HfTa2N (#129) by r2SCAN (remark: without LO-TO splitting) => highest Γ-point phonon frequency 554 cm-1
Ti5InAl4 (#123) by PBEsol (remark: without LO-TO splitting) => highest Γ-point phonon frequency 321 cm-1
Y2SeH4 (#166), with the lattice vectors of Y2SH4 by PBEsol (remark: without LO-TO splitting) => highest Γ-point phonon frequency 1274 cm-1
CaZrZnGa (F-43m) by PBEsol (remark: without LO-TO splitting) => highest Γ-point phonon frequency 235 cm-1
Zn2STe (#156), +2.4% equibiaxial strain in (11-20), other strain components zero by HSE06 (remark: without LO-TO splitting) => highest Γ-point phonon frequency 310 cm-1
SnTiSe2Te2 (#10) by optB88-vdW (remark: without LO-TO splitting) => highest Γ-point phonon frequency 240 cm-1
AgHg2GaS4 (#121), +2% (001) biaxial strain by HSE06 (remark: without LO-TO splitting) => highest Γ-point phonon frequency 334 cm-1
NaGaSe2O8 (C2/m), on the lattice of AgGaSe2O8 by r2SCAN (remark: without LO-TO splitting) => highest Γ-point phonon frequency 987 cm-1
Ti2Sn2Te3SSe4 (#1), +3.6% shear, axes [010] and [001] by HSE06 (remark: without LO-TO splitting) => highest Γ-point phonon frequency 412 cm-1
SnPb3STeSe2 (#25), uniaxially strained by +1% along [100] by PET-OMat-S (machine-learned potential) (remark: without LO-TO splitting) => highest Γ-point phonon frequency 175 cm-1
wurtzite-derived Mg2PN3, +1% strain along [001], no Poisson relaxation by PBEsol (remark: without LO-TO splitting) => highest Γ-point phonon frequency 979 cm-1
SnSe (tin monoselenide) (#156), +2.4% equibiaxial strain in (0001), other strain components zero by r2SCAN+rVV10 (remark: without LO-TO splitting) => highest Γ-point phonon frequency 195 cm-1
Sc2NiSb (Amm2), on the lattice of Sc2NiAs by HSE06 (remark: without LO-TO splitting) => highest Γ-point phonon frequency 310 cm-1
SrCuZnGa (#160) by PET-OMat-S (machine-learned potential) (remark: without LO-TO splitting) => highest Γ-point phonon frequency 198 cm-1
ZnCd2C3N6 (#12), +2% equibiaxial strain in (010), other strain components zero by PBEsol (remark: without LO-TO splitting) => highest Γ-point phonon frequency 1989 cm-1
SrSnO3 (Imma), +6.75% shear strain between [001] and [100] by r2SCAN (remark: without LO-TO splitting) => highest Γ-point phonon frequency 769 cm-1
PbGe5 (#115) by r2SCAN (remark: without LO-TO splitting) => highest Γ-point phonon frequency 273 cm-1
SrIn2P2 (#166) by r2SCAN (remark: without LO-TO splitting) => highest Γ-point phonon frequency 279 cm-1
MgTiRuIr (#216), +1% (111) biaxial strain by HSE06 (remark: without LO-TO splitting) => highest Γ-point phonon frequency 356 cm-1
MoPd4 (#87), +2% (001) biaxial strain by SevenNet-l3i5 (machine-learned potential) (remark: without LO-TO splitting) => highest Γ-point phonon frequency 185 cm-1
Sc2PN (#123), under 3 GPa by r2SCAN (remark: without LO-TO splitting) => highest Γ-point phonon frequency 462 cm-1
BiTe2 (#12) by r2SCAN (remark: without LO-TO splitting) => highest Γ-point phonon frequency 151 cm-1
Al2AsSb (#160), uniaxially strained by +0.5% along [11-20] by r2SCAN (remark: without LO-TO splitting) => highest Γ-point phonon frequency 361 cm-1
CdAg2TiS4 (#82) by MACE-MPA-0 (machine-learned potential) (remark: without LO-TO splitting) => highest Γ-point phonon frequency 360 cm-1